First-principles data

compound & system & method & remark & activation barrier (largest rise from a minimum to a saddle) [eV] & reverse barrier (largest rise from a minimum to a saddle) [eV] \\
\hline
OH-terminated amorphous SiO2 (4.1 OH/nm²) & reaction O-H* + SiH2(NHtBu)2 → O-SiH2(NHtBu)* + tBuNH2 (first ligand exchange), 1.45 nm² simulation cell & ωB97M-V//r2SCAN+rVV10 & r2SCAN+rVV10 missed its lab check on barriers; one patch of a glass that a learned potential made & 0.44 & 0.68 \\